Computed values

| Crystal | Symmetry | Case | Method | Mean atomic volume [Å³/atom] |
|---|---|---|---|---|
| SrCaAuZn | Amm2 | - | r2SCAN | 28.0 |
| K2BaSnI6 | R3 | +0.8% uniaxial strain along [11-20] | MACE-MPA-0 (machine-learned potential) | 50.7 |
| AcRbTe2 | P63/mmc | - | HSE06 | 43.9 |
| ordered Sr0.5Ca0.5RuSi0.25Ge0.75 | I4mm | +1.6% biaxial strain in the (001) plane | PBEsol | 21.5 |